hexagonal TaN [P-62m, No. 189], V_N–Ar complex, Ar neighbors: 5 Ta + 4 N, incl. vacancy formation energy, μ(Ar) from Ar(g), μ(N) from elemental N | PBEsol on rescaled r2SCAN geometries (remark: not checked against measurements) | dissolution energy neglecting zero-point vibrations: 14.25 eV | solution energy E<sub>sol</sub> with r²SCAN ZPE: 14.31 eV